DFT results

Compound	Space group	Functional	Result
NaMg4(AsO4)3	I-42d	r²SCAN	⟨V_Bader⟩(Na) 7.7 Å³; ⟨V_Bader⟩(Mg) 4.7 Å³; ⟨V_Bader⟩(As) 7.5 Å³; ⟨V_Bader⟩(O) 14.4 Å³
ScAlCr2O6	R3	r2SCAN+U	C15 -11.8 GPa
Ca6Au5In	Cmmm	r²SCAN	bare conduction-electron plasma energy E_p 4.93 eV; smallest principal Drude plasma energy ħω_p 4.29 eV; lowest bulk plasmon energy 10.85 eV; plasmonic figure of merit −ε′/ε″ at 633 nm 1.8; fraction of incident sunlight absorbed by an opaque specimen 29 %; VLT (10 nm film) 62 %
RbSnCl3	Pnma	r2SCAN+rVV10	Rb 4p orbital occupancy per atom 6.0; DOS-weighted average of E − E_VBM over occupied Rb 4p states -9.48 eV; Sn 5s orbital occupancy per atom 1.9; DOS-weighted average of E − E_VBM over occupied Sn 5s states -4.32 eV; Sn 5p orbital occupancy per atom 1.4; Cl 3p orbital occupancy per atom 5.5
DyRh2Ge2	I4/mmm	r²SCAN	Dy 5d orbital occupancy per atom 2.0; occupied Dy 5d band center relative to the Fermi level -2.93 eV; Rh 4d orbital occupancy per atom 8.4; occupied Rh 4d band center relative to the Fermi level -3.18 eV; Ge 4s orbital occupancy per atom 1.3; occupied Ge 4s band center relative to the Fermi level -9.76 eV
NaPuO2	C2/c	r2SCAN shifted to the HSE06 gap	calculated onset–gap separation (E_onset − E_gap) 0.15 eV; energy at which direct absorption first reaches 10 per micrometre 2.22 eV; α_dir(589 nm) 1.9 per μm; ideal PCE at 0.5 μm absorber thickness (direct transitions only) 19.9 %
tetragonal BaPbO3	I4/mcm	r²SCAN	effective mass of electrons 0.36 m₀
Y2Co2B2CN	P4mm	r²SCAN	ΔH_f -0.8 eV per atom
SrTaO2N	Pmn21	r²SCAN	c-axis hole mass m_h,c 0.36 m₀; hole mass along the b-axis 1.4 m₀; m_h* (∥ a) 38 m₀
Ni3Al7	Im-3m	r²SCAN	G 74.9 GPa; Young's modulus of elasticity 188 GPa; Poisson's ratio 0.25; crystal density 4.22 g/cm^3; modulus of hydrostatic compression 126 GPa; universal anisotropic index 0.13
Zn3PAt3	Pm	r2SCAN+rVV10	⟨V_Bader⟩(Zn) 16.8 Å³; ⟨V_Bader⟩(P) 28.3 Å³; ⟨V_Bader⟩(At) 46.1 Å³
TiFe6Ga	Cmmm	r²SCAN	reflectivity at 450 nm 50 %; reflectivity at 550 nm 52 %; reflectivity at 633 nm 51 %; reflectivity at 650 nm 51 %
Mn3I7Br	P3m1	r2SCAN+U+rVV10	EFG tensor eigenvalue V_zz for Mn 0.33 ×10²¹ V/m²; η_Q(Mn) 0.54; magnitude of e²qQ/h at the Mn site 2.61 MHz; frequency of the uppermost Mn NQR line 0.746 MHz; EFG tensor eigenvalue V_zz for Br -6.15 ×10²¹ V/m²; η_Q(Br) 0.00
SbBO3	Cc	r2SCAN+rVV10	calculated E_g 3.9 eV
Ca5Ag4Sn	P4/mmm	r²SCAN	interband ε_2 at 3 eV 5.3; interband ε_2 at 5 eV 3.4
Ca4CuAl3	Pmm2	r²SCAN	average partial charge on calcium by Bader partitioning 1.32 e; average partial charge on copper by Bader partitioning -1.88 e; average partial charge on aluminum by Bader partitioning -1.13 e
Cs2AgAuCl6	Fm-3m	r2SCAN+rVV10	ħω_p 2.88 eV; v_F,rms 6.02 ×10⁵ m/s; ρ·λ 37.7 ×10⁻¹⁶ Ω m²
La2YIn3Te6	C2/m	r2SCAN+rVV10	K/G 1.65; P-wave velocity V_P 3.13 km/s; v_t 1.81 km/s; Debye sound velocity v_D 2.01 km/s; characteristic Debye temperature Θ 183 K; minimum lattice thermal conductivity 0.35 W/(m·K)
HfVCAs	P63mc	r²SCAN	ħω_p 2.40 eV; v_F,rms 4.16 ×10⁵ m/s; ρ·λ 38.2 ×10⁻¹⁶ Ω m²; lowest free-carrier plasma energy 2.39 eV; maximum Drude plasma frequency 2.41 eV; electrical resistivity times electron mean free path (ρ·λ) for transport along the best axis 36.9 ×10⁻¹⁶ Ω m²
Sc2MgPt9	P4/mmm	r²SCAN	C11 306 GPa; C12 168 GPa; C13 168 GPa; C33 303 GPa; C44 114 GPa; C66 114 GPa
CaHgF5	C2/c	r2SCAN shifted to the HSE06 gap	index of refraction along c at a wavelength of 589 nm 0.82; refractive index at 589 nm normal to the bc plane 1.05; RI at 589 nm (along b) 2.28
Na2AgU2Se6	C2/m	HSE06	calculated E_g 0.5 eV
FrMo2O6	Fd-3m	r2SCAN+U	calculated width of the forbidden gap in the insulating spin sub-band 2.72 eV
La3AuO	Pnma	r2SCAN+rVV10	average partial charge on lanthanum by Bader partitioning 1.19 e; average partial charge on gold by Bader partitioning -2.13 e; average partial charge on oxygen by Bader partitioning -1.45 e